Simulation summary

r2SCAN+rVV10 run on CoSi2(111) (bare, Si-Co-Si termination), I atom (bonded to Ti) of intact adsorbed TiI4, coverage 0.91 per nm² (remark: partly dissociated, with a bond stretched by over 18%; at best metastable, as a reacted form is lower) finished: d_I-Ti = 2.60 angstrom, vertical position with respect to the top non-H surface atom prior to adsorption = 3.6 angstrom